According to PET-OMAD-S (machine-learned potential), In3AlPSb3 in Pmm2 has a frequency of the lowest Γ-point optical mode (negative values denote imaginary frequencies) of 37.25 cm-1. At the GFN1-xTB (tight binding) level, Mo2NbS8W in P-6m2 (remark: doubtful: it relaxed to a cell whose proportions differ from the given one's by over 8%) shows a frequency of the lowest Γ-point optical mode (negative values denote imaginary frequencies) of 10.24 cm-1. According to PET-OMat-S (machine-learned potential), Pb2HgTe3 in Imm2 has a frequency of the lowest Γ-point optical mode (negative values denote imaginary frequencies) of 14.98 cm-1. According to EAM (force field), hunchunite (Au2Pb) (biaxially strained by +1% in the (001) plane) has a frequency of the lowest Γ-point optical mode (negative values denote imaginary frequencies) of 43.14 cm-1. At the GGA-PBEsol level, a 2D sheet of H2Mg2O3 (in-plane strain: +0.75%, biaxial) shows a frequency of the lowest Γ-point optical mode (negative values denote imaginary frequencies) of 134.6 cm-1. According to GFN1-xTB (tight binding), ordered In0.4Ga0.6P in C2 has a frequency of the lowest Γ-point optical mode (negative values denote imaginary frequencies) of 79.72 cm-1. According to GGA-PBE, rock salt lithium chloride (uniaxial [111] strain of -2%) has a frequency of the lowest Γ-point optical mode (negative values denote imaginary frequencies) of 184.7 cm-1. According to SevenNet-l3i5 (machine-learned potential), AgCuHgI4 in P222 (+2.4% biaxial strain in the (100) plane) has a frequency of the lowest Γ-point optical mode (negative values denote imaginary frequencies) of 27.45 cm-1. According to GGA-PBE, dirhodium trisulfide (Rh2S3) in R-3c (1.5 GPa) has a frequency of the lowest Γ-point optical mode (negative values denote imaginary frequencies) of 159.3 cm-1. At the SevenNet-l3i5 (machine-learned potential) level, Ba2MnO6Sn in P4/mmm (remark: not the ground state) shows a frequency of the lowest Γ-point optical mode (negative values denote imaginary frequencies) of -164.2 cm-1. At the DFT-LDA level, ordered InAs0.5P0.5 in P-4m2 shows a frequency of the lowest Γ-point optical mode (negative values denote imaginary frequencies) of 57.38 cm-1. At the SevenNet-0 (machine-learned potential) level, Ag2SiF6 in Fm-3m shows a frequency of the lowest Γ-point optical mode (negative values denote imaginary frequencies) of -98.71 cm-1.